We ran r2SCAN meta-GGA on RuZn2Si [P6_3/mmc, no. 194] and found that its E_f is -0.26 eV per atom.

When Zn substituting for Mg in Mg2LaInSi [I4mm, no. 107] (sublattice concentration 1/10) is calculated with DFT (PBEsol), the density of states within about 0.4 eV of the Fermi energy is 0.483 states/eV per atom.